DFT results

a-InGaZnO (In:Ga:Zn = 1:3:2), O atom (bonded to 1 In, 1 Ga and 1 Zn at 1.86 to 2.32 Å), defect-free, melt-quenched sample 2; LAK on r2SCAN geometries (remark: such values missed their lab check; a learned potential made the glass); C_Q (e²qQ/h) of ¹⁷O -2.49 MHz
amorphous gallium zinc oxide with an atomic Ga:Zn ratio of 1:1, Ga atom (bonded to 4 O; 2.63 Å from the defect) at interstitial H (charge +1; as a hydroxyl; nearest metals Ga at 2.3 Å, Zn at 2.3 Å, Ga at 2.4 Å, Ga at 2.6 Å and Zn at 2.8 Å); DFT-r2SCAN (remark: not checked against measurements; a learned potential made the glass; without the cell's charged background, about 0.2 eV higher per unit of positive charge; with the core hole its sign may differ); initial-state Ga 1s core-level binding energy shift relative to the Ga average in the defect-free film 0.22 eV; initial-state Ga 1s core-level binding energy shift relative to the same atom in the defect-free structure 0.30 eV
Bi_ad on free-standing ML 2H-MoS2; r2SCAN+rVV10 (remark: such values missed their lab check); (+/0) CTL above the VBM 0.66 eV; (+/0) CTL below the CBM 1.11 eV; charge-state transition energy E(+1/0) on the absolute vacuum scale -5.50 eV
SiCl3CH3(a) → SiCl2CH3(a) + Cl(a) step on the C49-TiSi2(021) slab terminated by Si (bulk cell with a < c < b); optB88-vdW//rev-vdW-DF2 (remark: the same calculation in rev-vdW-DF2 missed its lab check); activation energy from the adsorbed reactant 0.76 eV; transition-state level on the energy profile, with the gas-phase reactant as zero 0.27 eV
gaseous Sn(O)Me, name: methyloxotin; binary-encounter-Bethe (BEB) theory on Hartree-Fock orbitals with an ωB97M-V threshold (remark: not checked against measurements; its ionization threshold is unsure); electron-impact TICS at 70 eV 8.12 Å²; electron-impact TICS at 100 eV 7.79 Å²; electron-impact TICS at 200 eV 6.07 Å²; electron-impact TICS at 500 eV 3.52 Å²; electron-impact TICS at 1000 eV 2.12 Å²
ZrO2 (polar orthorhombic Pca2₁) doped with Sr on 3.12% of the cation sublattice and charge-balanced by vacancies on 1.56% of O sites, (001) film, -2% biaxial strain, one Zr31SrO63 SQS, lowest-barrier unconstrained switching path found, 32 f.u.; HSE06 on r2SCAN+rVV10 geometries; computed electronic band gap (at the transition state) 5.23 eV
TiN(111), with a full layer of O in the places of the next N, after adsorbing 12.9 Cl per nm², removal of one surface atom as TiCl3(g), 0.93 nm² cell; r2SCAN+rVV10 (remark: not checked against measurements; a rebuilt layer, which a real surface needn't reach; an upper bound); lowest-energy removal cost among the sites examined, any ligands taken off the surface 2.90 eV
surface decomposition of CH3CH(CH3)NCHCH3* to CH3CH(CH3)NCCH3* + H* on the Si termination of CoSi2(111); rev-vdW-DF2 (remark: not checked against measurements); reaction energy at infinite separation of the adsorbed species -0.40 eV
the gas-phase reaction SiCl3OC(CH3)(CHC(CH3)(O)) → CH3C(O)CHCCH2 + SiCl3OH; RPBE//PBE0-D3(BJ) (remark: not checked against measurements); ΔH_rxn at 298 K 70.0 kJ mol⁻¹
α-quartz SiO2 in P3221, C on O's site next to S on O's site, charge 0; DFT-r2SCAN; avg. Bader charge (2 Si sites, 1.9 Å from defect center) 3.12 e; avg. Bader charge (2 O sites, 2.7 Å from defect center) -1.61 e; Bader charge on a single Si atom at 2.8 Å from the defect centre 3.12 e; Bader charge on a single O atom at 2.9 Å from the defect centre -1.62 e; Bader charge on a single O atom at 3.0 Å from the defect centre -1.62 e; Bader charge on a single O atom at 3.1 Å from the defect centre -1.62 e
SnF4(001) facet, ligand transfer F* + Al(CH3)3 → CH3* + AlF(CH3)2, which hands CH3 to a top Sn atom (originally bonded to 6 F), 1.65 nm² surface cell; rev-vdW-DF2//r2SCAN+rVV10 (remark: r2SCAN+rVV10 missed its lab check on barriers; a higher saddle may lie on the way; a lower path may exist); energy of the transition state relative to the isolated reactants -0.24 eV; E_TS − E_products(ads) 2.74 eV; E_a,overall (largest rise from any state to a later one, incl. desorption) 0.90 eV
splitting of chemisorbed or physisorbed Al(CH3)3 into Al(CH3)2* + CH3* on aluminum-terminated θ-CuAl2(001); r2SCAN+rVV10//rev-vdW-DF2 (remark: this method puts whole depositions too far uphill); reaction energy at infinite separation of the adsorbed species -0.05 eV
gaseous ZrCl2Br⁻, anion of: bromodichlorozirconium; ωB97M-V//ωB97X-D3(BJ) (remark: a ground state's spin is unsure; spin-contaminated); spin multiplicity of the lowest electronic state 1
one Li atom on free-standing monolayer 1H-MoTe2 with one Mo vacancy, where it lands, in a periodic sheet of 62 atoms; r2SCAN+rVV10; HOMO level, with the atom-side vacuum level as zero -4.52 eV; LUMO energy referenced to vacuum at the atom-bearing face -3.98 eV
adsorbed PO on the Si-terminated (011) facet of PtSi (axes chosen so that b < a < c); optB88-vdW//rev-vdW-DF2 (remark: the same calculation in rev-vdW-DF2 missed its lab check); formation energy relative to H2O(g), PH3(g) and H2(g) -1.29 eV
the reaction SiH3CH2CHCH2* → CH2CHCH2* + SiH3* on Co/Si-terminated CoSi(100); harmonic transition-state theory on rev-vdW-DF2 (remark: this method missed its lab check on barriers; it probably has a faster way to split); decadic logarithm of the forward rate coefficient in s⁻¹ at 200 °C 1.4; decadic logarithm of the forward rate coefficient in s⁻¹ at 300 °C 3.5; decadic logarithm of the forward rate coefficient in s⁻¹ at 400 °C 5.0; log10 of the reverse rate constant in s⁻¹ at 300 °C, per site at unit coverages 2.0; log10 of the reactive uptake coefficient per gas-surface collision at T = 300 °C 0.0
Ti-doped monoclinic ZrO2 (P21/c) with 6.25% of cation sites substituted, epitaxially strained to the (111) plane of the polar phase at +1% biaxial strain, in its own lowest-energy orientation, single Zr30Ti2O64 SQS; r2SCAN+rVV10 (remark: not checked against measurements); energy relative to the polar orthorhombic Pca2_1 film 18.5 meV per formula unit
clean (0001) surface of cobalt, surface Co atom (bonded to H and 9 Co, and to Si of the adsorbate; 0.1 Å above the adsorbate-free surface's top heavy atom; one of 2 alike) beside reacted SiH2Cl2 (split into Cl2Si (on Co) and 2 × H (on Co)), 1.19 nm⁻² coverage; r2SCAN on r2SCAN+rVV10 geometries (remark: other products may be lower); ground-state q_Bader(Co) -0.20 e; net Bader charge of the core-ionized cobalt atom, core-hole charge included -0.22 e; ground-state spin moment on the cobalt atom 1.33 Bohr magnetons; local spin moment of Co in the presence of the core hole 0.22 Bohr magnetons
elemental silicon, nearest-neighbor In_Si–Zn_Si pair, charge 0, spin 1/2, about Cs symmetry, nucleus: In with 3 Si at 2.52 to 2.54 Å and 1 Zn at 2.89 Å, part of the defect, 3.94 Å from the atom with the most spin; r2SCAN on HSE06 geometries (remark: the cell is far too small for this state; the isotropic part lacks core polarization; in a test radical the isotropic part was over 25% off the all-electron value); Fermi contact hyperfine parameter a of ¹¹⁵In -53.2 MHz; anisotropic ¹¹⁵In hyperfine interaction constant b (A∥ = a + 2b) 17.8 MHz
amorphous In-Ga oxide (In:Ga = 2:1), O vacancy holding one H (charge 0; as H on metal; the missing O was bonded to 2 In and 1 Ga; nearest metals In at 1.9 Å, In at 2.0 Å, Ga at 2.7 Å, In at 3.4 Å and In at 3.6 Å); DFT-HSE06 (remark: not checked against measurements; a learned potential made the glass; it may ionize in a larger cell); energy above the average of the two neighbouring charge states (positive values indicate a form that is never stable) 1.18 eV
amorphous In-Ga-Zn oxide (In:Ga:Zn = 2:3:1), Ga atom (neighbours O at 1.80, 1.85 and 1.86 Å; H at 1.63 Å; nearest metal Ga at 3.07 Å; 1.63 Å from the defect) at an O vacancy holding one H (charge 0; as H on metal; the missing O was bonded to 1 In and 2 Ga; nearest metals Ga at 1.9 Å, In at 1.9 Å, Ga at 2.1 Å, Ga at 3.1 Å and Ga at 3.6 Å); DFT-r2SCAN (remark: not checked against measurements; a learned potential made the glass; this method's Ga and In couplings were 30 to 70% too small in two measured radicals; the isotropic part lacks core polarization; this form is never the stable one in HSE06); A_iso(⁶⁹Ga) 682 MHz; principal value of A(⁶⁹Ga) with the smallest magnitude 649 MHz; gallium-69 principal hyperfine parameter A of intermediate magnitude 650 MHz; principal ⁶⁹Ga HFCC (largest in magnitude) 746 MHz
the gas-phase reaction Hf(NEt2)4 → HfH(NEt2)3 + EtN=CHMe; transition-state theory on r2SCAN-D4//PBE0-D3(BJ) (remark: not checked against measurements; the saddle lies below the separated products); log10 of the high-pressure-limit unimolecular rate constant k∞ in s⁻¹ at 200 °C -5.1; log10 of the high-pressure-limit unimolecular rate constant k∞ in s⁻¹ at 300 °C -1.9; log10 of the high-pressure-limit unimolecular rate constant k∞ in s⁻¹ at 400 °C 0.3
originally bare MgO(100) in which 0.7 O per nm² were replaced by 2 Br apiece, reaction O(surface) + Br2(g) → 2 Br(surface) + 1/2 O2(g), 1.41 nm² surface cell; rev-vdW-DF2//r2SCAN+rVV10 (remark: not checked against measurements); mean reaction energy between zero coverage and this coverage 0.83 eV
polar orthorhombic (Pca21) HfO2 with Mg on 3.12% of the cation sites and compensating vacancies on 1.56% of the O sites, clamped to the polar phase's (001) plane at +3% biaxial strain, in its own lowest orientation, one quasi-random Hf31MgO63 cell; DFT-r2SCAN (remark: not checked against measurements); minimum pseudocubic lattice parameter 4.955 Å; second-longest pseudocubic lattice parameter 5.178 Å; largest pseudocubic lattice parameter 5.396 Å
O* + NH* → N* + OH* on Ru(10-11); rev-vdW-DF2 (remark: not checked against measurements); reaction energy at infinite separation of the adsorbed species 0.56 eV
amorphous gallium zinc oxide with an atomic Ga:Zn ratio of 2:1, O atom (neighbours Ga at 1.84 Å (which has 5 O), Ga at 1.84 Å (3 O), Zn at 2.00 Å (4 O); 2.93 Å from the defect) at an O vacancy (charge +1; the missing O was bonded to 2 Ga and 1 Zn; nearest metals Ga at 1.4 Å, Ga at 1.8 Å, Zn at 2.6 Å, Ga at 3.5 Å and Zn at 3.6 Å); LAK on r2SCAN geometries (remark: not checked against measurements; a learned potential made the glass; this form is never the stable one in HSE06); ¹⁷O isotropic hyperfine coupling constant -59.4 MHz; ¹⁷O hyperfine coupling A_xx (smallest-magnitude principal value) -49.2 MHz; ¹⁷O hyperfine coupling A_yy (intermediate-magnitude principal value) -49.8 MHz; ¹⁷O hyperfine principal value (largest in magnitude) -79.2 MHz
the aqueous cleavage of the Ga-P bond of Ga(OH)2(H2O)-PH2 (a cluster model of GaP) by water, 4 further explicit waters, in pure water, hydrolysis; ωB97M-V/SMD//B3LYP-D4 (remark: this method missed its lab check; the change with temperature is unreliable; the metal has fewer neighbors than in many solids, so may react far more easily than its film; the metal may hold too few waters; ωB97M-V's barriers on metals are below measured ones); Δ‡G at 80 °C (greatest increase from the reactants or any preceding local minimum) 77.0 kJ mol⁻¹; log10 k (Eyring, per bond, k in s⁻¹, 80 °C, pure water) 1.5; Δ‡G at 160 °C (greatest increase from the reactants or any preceding local minimum) 93.6 kJ mol⁻¹; log10 k (Eyring, per bond, k in s⁻¹, 160 °C, pure water) 1.7
the aqueous equilibrium [VO2Cl2]⁻ + H2O ⇌ [VO2Cl2(OH)]²⁻ + H⁺; ωB97M-V/SMD//B3LYP-D4 with 12 explicit outer waters plus a DLPNO-CCSD(T) correction found without them (remark: the same calculation in ωB97M-V/SMD missed its lab check; the method's mean absolute error on like measurements is 1.9 log units; a large T1 diagnostic); pKa value at 25 °C 7.5
tetragonal (P42/nmc) HfO2 with Dy on 6.25% of the cation sites and compensating vacancies on 1.56% of the O sites, stress-free, one quasi-random Hf30Dy2O63 cell; r2SCAN+rVV10 (remark: this method missed its lab check); total energy difference with respect to the polar Pca2_1 polymorph 40.4 meV per formula unit
AlHBr/Al3Sc(111) with mixed Al/Sc termination; r2SCAN+rVV10//rev-vdW-DF2 (remark: the same calculation in rev-vdW-DF2 missed its lab check); ΔE_form with Al(s) and HBr(g) as reference states -2.03 eV
bare tungsten(110), Mo(CO)6 adsorbed on a full inhibitor layer of 2,2,6,6-tetramethyl-3,5-heptanedione (enol) (bound by Hthd → C11H19O2* + ½ H2; 1.3 per nm²), 1.48 nm² supercell; transition-state theory on optB88-vdW//r2SCAN+rVV10 (remark: not checked against measurements; it binds more strongly between the inhibitors; its electronic state is in doubt; with estimated vibrations); Arrhenius activation energy for molecular desorption (250 °C) 0.55 eV; log10 of the molecular desorption rate constant in s⁻¹ at 150 °C 9.8; log10 of the molecular desorption rate constant in s⁻¹ at 250 °C 11.1; log10 of the molecular desorption rate constant in s⁻¹ at 350 °C 11.9
a-InGaZnO (In:Ga:Zn = 2:1:3), O atom (neighbours Zn at 2.04 Å (which has 5 O), In at 2.07 Å (3 O), In at 2.18 Å (6 O), In at 2.27 Å (6 O); 2.77 Å from the defect) at an O vacancy (charge +1; the missing O was bonded to 1 In and 2 Zn; nearest metals In at 1.4 Å, Zn at 2.5 Å, Zn at 2.8 Å, In at 3.0 Å and Zn at 3.2 Å); HSE06 on r2SCAN geometries (remark: a learned potential made the glass; this form is never the stable one in HSE06); s-orbital spin population in the atom's PAW sphere 0.006 electrons; p-projected spin density integrated over the atomic PAW sphere 0.077 electrons